Calculated properties

Calculations on orthorhombic Ru₅PdAl₆ [Immm, orthorhombic] with r2SCAN yield a color coordinate L* of 67, a colour parameter a* of -1, a b* (CIELAB color) of -5 and a C* (CIELAB color) of 5.
With r2SCAN, we obtain for rhombohedral YCu₉Ag₂ [R3̄m, rhombohedral] a mean Y Bader volume of 14.7 Å^3, a mean Cu Bader volume of 13.0 Å^3 and a mean Ag Bader volume of 17.7 Å^3.
With r²SCAN+U, we obtain for hexagonal AgCuO₂ [P6₃/mmc, hexagonal] a silver electric field gradient (V_zz) of -17.7 ×10²¹ V/m², an EFG asymmetry parameter η at the Ag site of 0.00, a copper electric field gradient (V_zz) of 0.56 ×10²¹ V/m², an EFG asymmetry parameter η at the Cu site of 0.00, a magnitude of the Cu quadrupole coupling constant of 2.99 MHz and a position of the highest-frequency peak in the copper NQR spectrum of 1.49 MHz.
With r²SCAN+U, we obtain for monoclinic VPO₄·2H₂O [P2₁/c, monoclinic] a net magnetization of 0.21 T.